HISS run on O-vacancy defect near the interface of an amorphous HfO2 film on amorphous SiO2, 5.5 Å into the a-HfO2 from interface 1 (remark: one site in one model; a lower structure may be missing; the same calculation in HSE06 missed its lab check) finished: +2/+1 trap level above the valence band edge of amorphous HfO2 = 4.26 eV
TASK run on an O vacancy near the interface of amorphous HfO2 on amorphous Al2O3, 0.9 Å into the amorphous HfO2 from interface 1, at a site bonded to 1 Al + 2 Hf (remark: one site in one model; a metastable level in HSE06; a nearby site is lower; a lower state of another sort isn't counted; the same calculation in HSE06 missed its lab check) finished: +1/0 trap level above the valence band edge of amorphous HfO2 = 2.75 eV